| Compound | Case | Theory | Quadrupole coupling eQVzz/h of ²⁷Al [MHz] | Field-gradient asymmetry η | Net spin on the atom (in its Voronoi cell) [electrons] | Net s spin on the atom (in its PAW sphere) [electrons] | Net p spin on the atom (in its PAW sphere) [electrons] | Net d spin on the atom (in its PAW sphere) [electrons] |
|---|---|---|---|---|---|---|---|---|
| 2H-aluminum nitride | Ga-N pair (Ga_Al–N_i), charge +1, spin 1, about Cs symmetry, nucleus: Al with 4 N at 1.84 to 1.88 Å, 2.62 Å from the atom with the most spin, mean of 2 alike | DFT-HSE06 | 13.0 | 0.19 | 0.027 | 0.005 | 0.013 | 0.010 |
| α-alumina | Co at an interstitial site, charge +2, spin 3/2, about Ci symmetry, nucleus: Al with 6 O at 1.82 to 1.99 Å and 1 Co at 2.25 Å, 2.25 Å from the atom with the most spin, mean of 2 alike | DFT-HSE06 | -2.22 | 0.02 | -0.009 | -0.002 | -0.003 | -0.002 |